Computed values

Calculations on tetragonal Y₆CuAl₂ (space group P4₂/mnm) with r²SCAN yield an interband ε2 (0.5 eV) of 77, an interband ε2 (0.75 eV) of 50, an interband ε2 (1 eV) of 37, an interband ε2 (1.25 eV) of 26, an interband ε2 (1.5 eV) of 20 and an interband ε2 (2 eV) of 17.